DFT results

Within harmonic transition-state theory on optB88-vdW//rev-vdW-DF2, Ru(CH3CH)* → Ru* + CH3CH* on the Ru(10-15) surface (remark: the same calculation in rev-vdW-DF2 missed its lab check on barriers) is found to have a decadic logarithm of the forward rate coefficient in s⁻¹ at 200 °C of 5.9, a decadic logarithm of the forward rate coefficient in s⁻¹ at 300 °C of 7.1, a decadic logarithm of the forward rate coefficient in s⁻¹ at 400 °C of 8.0 and a base-10 logarithm of the per-site reverse rate constant in s⁻¹ at 300 °C and unit coverages of 7.0.
H transfer from adsorbed HCOOH to adsorbed acac, giving Hacac* + HCOO*, on Mo(321) (Hacac: acetylacetone (enol), acac: acetylacetonate) was studied in harmonic transition-state theory on RPBE//rev-vdW-DF2 (remark: the barrier may be too low, as DFT didn't follow the whole path), where its 200 °C forward rate constant per site at unit coverages, log10(k/s⁻¹) equals -5.6, its 300 °C forward rate constant per site at unit coverages, log10(k/s⁻¹) equals -2.6, its 400 °C forward rate constant per site at unit coverages, log10(k/s⁻¹) equals -0.5 and its base-10 logarithm of the per-site reverse rate constant in s⁻¹ at 300 °C and unit coverages equals -7.1.